DFT results

According to r²SCAN, ZnPdF6 (zinc palladium fluoride) in R-3, #148 has a modulus of rigidity (G) of 30 GPa and an elastic modulus of 72 GPa.

At the HSE06 level, GaAl3N4 in Pmn21 shows a hole Fermi surface complexity factor (HSE06) of 1.9, a minimum effective mass of holes over all directions at the HSE06 level of 0.47 mₑ, a maximum effective mass of holes over all directions with the HSE06 hybrid functional of 3.02 mₑ, a minimum vertical separation between the two highest valence bands near the VBM (HSE06) of 0.05 eV, an assured Nv*K* for holes (HSE06) of 1.9 and an assured HSE06 hole DOS effective mass of 1.63 mₑ.

According to r²SCAN+rVV10, ZnAg2GeS4(0 0 1) in I-42m, #121 has a surface energy γ of 0.61 J/m2.

According to r²SCAN, the (113) surface of Hf2ZnSb3 in P-4m2 has a WF of 4.48 eV.